DFT results

r2SCAN meta-GGA run on Nb₃Tl/a-ZrO₂ interface (remark: a learned potential made the glass) finished: work function of the parted electrode = 3.891 eV, unrelaxed work of separation = 1.499 J/m²
r2SCAN meta-GGA run on crystalline Zr3Hf on amorphous Al2O3 (remark: a learned potential made the glass) finished: work function of the parted electrode = 3.976 eV, unrelaxed work of separation = 3.940 J/m²
r2SCAN meta-GGA run on Re3Fe on amorphous Al2O3 (remark: a learned potential made the glass) finished: work function of the parted electrode = 4.440 eV, unrelaxed work of separation = 2.232 J/m²
r2SCAN meta-GGA run on V3Ir on amorphous HfO2 (remark: a learned potential made the glass) finished: work function of the parted electrode = 3.935 eV, unrelaxed work of separation = 3.433 J/m²
r2SCAN meta-GGA run on crystalline Nb₃TiN₄/a-HfSiO₄ interface, with 2 O/nm² at the interface (remark: a learned potential made the glass) finished: work function of the parted electrode = 4.856 eV, unrelaxed work of separation = 2.354 J/m²
r2SCAN meta-GGA run on crystalline TaTiC2 on amorphous HfO2 with 4.5 O/nm² between them (remark: a learned potential made the glass) finished: work function of the parted electrode = 5.070 eV
r2SCAN meta-GGA run on crystalline Mo₃NbN₄/a-Al₂O₃ interface, with 2 O/nm² at the interface (remark: a learned potential made the glass) finished: work function of the parted electrode = 4.811 eV, unrelaxed work of separation = 2.888 J/m²
r2SCAN meta-GGA run on largely disordered La/a-HfSiO₄ interface (remark: a learned potential made the glass) finished: work function of the parted electrode = 2.706 eV, unrelaxed work of separation = 2.938 J/m²
r2SCAN meta-GGA run on largely disordered AgPb/a-ZrO₂ interface, with 7 O/nm² at the interface (remark: a learned potential made the glass) finished: work function of the parted electrode = 4.441 eV
r2SCAN meta-GGA run on largely disordered AuHf/a-Al₂O₃ interface, with 7 O/nm² at the interface (remark: a learned potential made the glass) finished: work function of the parted electrode = 4.272 eV
r2SCAN meta-GGA run on Ag₃Y/a-ZrO₂ interface (remark: a learned potential made the glass) finished: work function of the parted electrode = 3.078 eV, unrelaxed work of separation = 2.436 J/m²
r2SCAN meta-GGA run on ScTi/a-HfO₂ interface (remark: a learned potential made the glass) finished: work function of the parted electrode = 3.210 eV, unrelaxed work of separation = 4.297 J/m²
r2SCAN meta-GGA run on Sb₃Si/a-Al₂O₃ interface (remark: a learned potential made the glass) finished: work function of the parted electrode = 4.436 eV, unrelaxed work of separation = 0.330 J/m²
r2SCAN meta-GGA run on crystalline NbTa on amorphous Al2O3 (remark: a learned potential made the glass) finished: work function of the parted electrode = 4.612 eV, unrelaxed work of separation = 3.259 J/m²
r2SCAN meta-GGA run on crystalline V₃TiN₄/a-ZrO₂ interface, with 7 O/nm² at the interface (remark: a learned potential made the glass) finished: work function of the parted electrode = 5.804 eV
r2SCAN meta-GGA run on crystalline MoTiC₂/a-HfO₂ interface, with 7 O/nm² at the interface (remark: a learned potential made the glass) finished: work function of the parted electrode = 5.593 eV
r2SCAN meta-GGA run on crystalline WAlC₂/a-Al₂O₃ interface, with 2 O/nm² at the interface (remark: a learned potential made the glass) finished: work function of the parted electrode = 4.700 eV, unrelaxed work of separation = 2.527 J/m²
r2SCAN meta-GGA run on Sc3Pt on amorphous HfO2 (remark: a learned potential made the glass) finished: work function of the parted electrode = 3.128 eV, unrelaxed work of separation = 3.911 J/m²
r2SCAN meta-GGA run on crystalline NbAlN₂/a-HfSiO₄ interface, with 7 O/nm² at the interface (remark: a learned potential made the glass) finished: work function of the parted electrode = 5.427 eV
r2SCAN meta-GGA run on largely disordered AlZr/a-ZrO₂ interface (remark: a learned potential made the glass) finished: work function of the parted electrode = 3.594 eV, unrelaxed work of separation = 3.649 J/m²
r2SCAN meta-GGA run on crystalline WAlN₂/a-HfO₂ interface, with 4.5 O/nm² at the interface (remark: a learned potential made the glass) finished: work function of the parted electrode = 5.776 eV
r2SCAN meta-GGA run on crystalline Al₃Hf/a-ZrO₂ interface, with 2 O/nm² at the interface (remark: a learned potential made the glass) finished: work function of the parted electrode = 4.077 eV, unrelaxed work of separation = 3.197 J/m²
r2SCAN meta-GGA run on crystalline Pt3Mo on amorphous HfO2 with 7 O/nm² between them (remark: a learned potential made the glass) finished: work function of the parted electrode = 6.186 eV, unrelaxed work of separation = 2.782 J/m²
r2SCAN meta-GGA run on largely disordered LuZn/a-Al₂O₃ interface (remark: a learned potential made the glass) finished: work function of the parted electrode = 3.093 eV, unrelaxed work of separation = 3.929 J/m²